First-principles data

| crystal | space group | method | result |
|---|---|---|---|
| Zr3Ni4Ge2Si2 | Immm | r2SCAN | elastic stiffness C11 311 GPa; elastic stiffness C12 120 GPa; elastic stiffness C13 96.8 GPa; elastic stiffness C22 298 GPa; elastic stiffness C23 88.9 GPa; elastic stiffness C33 337 GPa |
| C6H16N6NiS2 | P-1 | r²SCAN+rVV10 | elastic stiffness C24 -4.8 GPa; elastic stiffness C25 1.1 GPa; elastic stiffness C26 -1.8 GPa; elastic stiffness C34 1.4 GPa; elastic stiffness C35 -13.5 GPa; elastic stiffness C36 -3.5 GPa |
| C20H14O10Zn | P-1 | r²SCAN+rVV10 | elastic stiffness C45 -5.2 GPa; elastic stiffness C46 -1.8 GPa; elastic stiffness C56 3.8 GPa |
| MnAl2Ge | Cmcm | r2SCAN | elastic stiffness C44 45.3 GPa; elastic stiffness C55 94.5 GPa; elastic stiffness C66 80.4 GPa |